wolframite-type InTaO4 | GGA-PBEsol | formation enthalpy -2.44 eV per atom
orthorhombic La2CdZnSbPO2 (space group I2_12_12_1) | MACE-MPA-0 (machine-learned potential) | formation enthalpy -1.84 eV per atom
tetragonal AgZnPO4 (space group I-4) | SevenNet-l3i5 (machine-learned potential) | formation enthalpy -1.63 eV per atom
tetragonal LaPb (space group I4_1/amd) | HSE06 hybrid DFT (remark: doubtful: it includes the strain energy of another functional's geometry) | formation enthalpy -0.72 eV per atom